Formula & Symmetry & Theory & Lattice constant a [Å] & Lattice constant c [Å] \\
\hline
rhombohedral AgIn3Sn2S8 & R3m, No. 160 & r²SCAN & 7.978 & 18.17 \\